First-principles data

At the scalar-relativistic r2SCAN level, an isolated pair of neutral Be and N atoms (lowest electronic state found, relative to the separate atoms) (remark: not checked against measurements) shows an interaction energy ΔE_int at 1.2 Å of -0.152 eV and an interaction energy ΔE_int at 1.3 Å of -1.107 eV.
According to scalar-relativistic CCSD(T), an isolated neutral S–Ba atom pair (lowest electronic state found, relative to the separated-atom limit) (remark: not checked against measurements) has an interaction energy ΔE_int at 0.4 Å of 2894.4 eV, an interaction energy ΔE_int at 0.45 Å of 2107.0 eV, an interaction energy ΔE_int at 0.5 Å of 1581.7 eV, an interaction energy ΔE_int at 0.6 Å of 928.1 eV, an interaction energy ΔE_int at 0.7 Å of 561.9 eV and an interaction energy ΔE_int at 0.8 Å of 363.3 eV.
According to scalar-relativistic Hartree-Fock, an isolated pair of neutral Li and Rh atoms (lowest electronic state found, relative to the separate atoms) (remark: not checked against measurements) has an interaction energy ΔE_int at 0.35 Å of 811.8 eV, an interaction energy ΔE_int at 0.4 Å of 569.5 eV, an interaction energy ΔE_int at 0.45 Å of 407.8 eV, an interaction energy ΔE_int at 0.5 Å of 298.3 eV, an interaction energy ΔE_int at 0.6 Å of 169.3 eV and an interaction energy ΔE_int at 0.7 Å of 101.7 eV.
At the scalar-relativistic PBE0 level, an isolated pair of neutral P and Pd atoms (lowest electronic state found, relative to the separate atoms) (remark: not checked against measurements) shows an interaction energy ΔE_int at 0.25 Å of 7482.8 eV, an interaction energy ΔE_int at 0.3 Å of 4949.0 eV, an interaction energy ΔE_int at 0.35 Å of 3446.1 eV, an interaction energy ΔE_int at 0.4 Å of 2424.2 eV, an interaction energy ΔE_int at 0.45 Å of 1732.7 eV and an interaction energy ΔE_int at 0.5 Å of 1270.4 eV.
At the scalar-relativistic LDA level, an isolated neutral Zr–Sn atom pair (lowest electronic state found, relative to the separated-atom limit) (remark: not checked against measurements) shows an interaction energy ΔE_int at 0.3 Å of 11630.9 eV, an interaction energy ΔE_int at 0.35 Å of 7984.6 eV, an interaction energy ΔE_int at 0.4 Å of 5490.2 eV, an interaction energy ΔE_int at 0.45 Å of 3902.3 eV, an interaction energy ΔE_int at 0.5 Å of 2876.8 eV and an interaction energy ΔE_int at 0.6 Å of 1661.2 eV.
According to scalar-relativistic r2SCAN, an isolated pair of neutral Be and Ru atoms (lowest electronic state found, relative to the separate atoms) (remark: not checked against measurements) has an interaction energy ΔE_int at 1.5 Å of 0.433 eV, an interaction energy ΔE_int at 1.6 Å of -0.782 eV and an interaction energy ΔE_int at 1.8 Å of -1.872 eV.
According to scalar-relativistic PBE0, an isolated neutral Cr–Re atom pair (lowest electronic state found, relative to the separated-atom limit) (remark: not checked against measurements) has an interaction energy ΔE_int at 0.3 Å of 9951.1 eV, an interaction energy ΔE_int at 0.35 Å of 6623.4 eV, an interaction energy ΔE_int at 0.4 Å of 4500.7 eV, an interaction energy ΔE_int at 0.45 Å of 3135.9 eV, an interaction energy ΔE_int at 0.5 Å of 2246.0 eV and an interaction energy ΔE_int at 0.6 Å of 1218.9 eV.
According to scalar-relativistic Hartree-Fock, an isolated neutral Na–Bi atom pair (lowest electronic state found, relative to the separated-atom limit) (remark: not checked against measurements) has an interaction energy ΔE_int at 0.6 Å of 789.4 eV, an interaction energy ΔE_int at 0.7 Å of 475.4 eV and an interaction energy ΔE_int at 0.8 Å of 301.8 eV.
According to scalar-relativistic LDA, an isolated pair of neutral Sc and Hg atoms (lowest electronic state found, relative to the separate atoms) (remark: not checked against measurements) has an interaction energy ΔE_int at 2.2 Å of 0.756 eV, an interaction energy ΔE_int at 2.4 Å of -0.015 eV, an interaction energy ΔE_int at 2.6 Å of -0.309 eV and an interaction energy ΔE_int at 2.8 Å of -0.442 eV.
According to scalar-relativistic ωB97M-V, an isolated neutral S–Ti atom pair (lowest electronic state found, relative to the separated-atom limit) (remark: not checked against measurements) has an interaction energy ΔE_int at 0.45 Å of 1041.5 eV, an interaction energy ΔE_int at 0.5 Å of 781.0 eV, an interaction energy ΔE_int at 0.6 Å of 468.2 eV, an interaction energy ΔE_int at 0.7 Å of 299.2 eV, an interaction energy ΔE_int at 0.8 Å of 187.2 eV and an interaction energy ΔE_int at 0.9 Å of 114.2 eV.
According to scalar-relativistic MP2, an isolated neutral Zn–Re atom pair (lowest electronic state found, relative to the separated-atom limit) (remark: not checked against measurements; lacks spin-orbit coupling, which matters here) has an interaction energy ΔE_int at 1 Å of 165.6 eV, an interaction energy ΔE_int at 1.1 Å of 104.3 eV, an interaction energy ΔE_int at 1.2 Å of 66.86 eV, an interaction energy ΔE_int at 1.3 Å of 43.63 eV, an interaction energy ΔE_int at 1.6 Å of 13.24 eV and an interaction energy ΔE_int at 1.8 Å of 6.073 eV.
According to scalar-relativistic PBE0, an isolated pair of neutral Sc and In atoms (lowest electronic state found, relative to the separate atoms) (remark: not checked against measurements) has an interaction energy ΔE_int at 2.2 Å of 0.842 eV, an interaction energy ΔE_int at 2.4 Å of -0.351 eV and an interaction energy ΔE_int at 2.6 Å of -0.907 eV.
At the scalar-relativistic Hartree-Fock level, an isolated neutral P–Kr atom pair (lowest electronic state found, relative to the separated-atom limit) (remark: not checked against measurements) shows an interaction energy ΔE_int at 1.8 Å of 6.936 eV, an interaction energy ΔE_int at 2 Å of 4.410 eV, an interaction energy ΔE_int at 2.2 Å of 3.280 eV, an interaction energy ΔE_int at 2.4 Å of 2.221 eV, an interaction energy ΔE_int at 2.6 Å of 1.330 eV and an interaction energy ΔE_int at 2.8 Å of 0.785 eV.
According to scalar-relativistic LDA, an isolated neutral Ti–Hf atom pair (lowest electronic state found, relative to the separated-atom limit) (remark: not checked against measurements; lacks spin-orbit coupling, which matters here) has an interaction energy ΔE_int at 1.6 Å of 1.889 eV, an interaction energy ΔE_int at 1.8 Å of -2.446 eV and an interaction energy ΔE_int at 2 Å of -3.681 eV.
According to scalar-relativistic CCSD(T), an isolated neutral Y–Ag atom pair (lowest electronic state found, relative to the separated-atom limit) (remark: not checked against measurements) has an interaction energy ΔE_int at 0.4 Å of 5219.6 eV, an interaction energy ΔE_int at 0.45 Å of 3674.0 eV, an interaction energy ΔE_int at 0.5 Å of 2668.5 eV, an interaction energy ΔE_int at 0.6 Å of 1523.0 eV, an interaction energy ΔE_int at 0.7 Å of 914.4 eV and an interaction energy ΔE_int at 0.8 Å of 547.7 eV.
At the scalar-relativistic ωB97M-V level, an isolated neutral Y–Tl atom pair (lowest electronic state found, relative to the separated-atom limit) (remark: not checked against measurements) shows an interaction energy ΔE_int at 0.8 Å of 715.0 eV, an interaction energy ΔE_int at 0.9 Å of 439.3 eV and an interaction energy ΔE_int at 1 Å of 277.4 eV.